DFT results

formula	symmetry	case	method	result	experiment
24R-ZnS	R3m, no. 160	uniaxial ε_[0001] = +2%, ε⊥ = 0	LDA	theoretical Eg 1.81 eV	unstrained ZnS (cubic, F-43m): band gap 3.68 eV (298 K)
ordered Sn0.5Si0.5O2	P2_1, no. 4	-	MACE-MPA-0 (machine-learned potential)	atomic volume 15.7 A^3/atom	-
LiNbO3-type MnTiO3	-	at p = 2 GPa	r2SCAN	theoretical Eg 1.59 eV	-
CdAl2Te4	Fd-3m	-	PBE	calculated density 5.337 g/cm^3; mean distance to the closest neighbouring atom 2.832 Å; lattice parameter a 11.90 Å; mean Te-site bond distance (CN = 4) 2.833 Å	CdAl2Te4 (defect chalcopyrite or defect stannite): density 5.1 g/cm³ (298 K)